Simulation summary

According to HSE06, a near-interface V_O–N complex for a-Al2O3 on ZnO(11-20) (0.5 Å into the amorphous Al2O3 from interface 1) (remark: one site in one model; this method missed its lab check) has a transition level above valence band of ZnO (0/-1) of 2.04 eV.